CuPt-ordered GaAlAs2 in R3m, (11-20) surface, 6.0 Å film by PET-OMat-S (machine-learned potential) => E_surf 0.67 J/m2
VMn7CN in P4/mmm by MACE-MPA-0 (machine-learned potential) => ΔHf -0.16 eV atom⁻¹